r²SCAN gives tetragonal K2InAlS4 in I-4 a smallest principal effective mass of holes of 0.97 m₀, an effective hole mass mh* along the direction of largest mass of 2.47 m₀, a density of states effective mass of holes mdh of 1.52 m₀, a splitting between the top two valence bands at the VBM of 0.43 eV, a minimum energy spacing between the highest and second-highest valence bands near the band edge of 0.34 eV and a splitting between the spin-up and spin-down valence band maxima of 0.00 eV.
r2SCAN+rVV10 predicts that Na5AuSe12 in P21 has a net magnetization of 0.00 μB per atom.
r²SCAN gives rhombohedral Ta3MoC4 in R-3m a formation enthalpy of -0.42 eV per atom.
r²SCAN gives orthorhombic ZrFeP in Pnma a spin polarization of the current (negative for minority spin) of 0.0 %, a lowest Drude plasma frequency in any crystal direction of 1.78 eV, a ħω_p (largest principal component) of 2.06 eV, a ρλ of 31.9 10⁻¹⁶ Ω m², a best-axis resistivity scaling figure of merit ρ0 × λ of 29.4 10⁻¹⁶ Ω m² and a ρ0λ along the worst transport axis of 37.6 10⁻¹⁶ Ω m².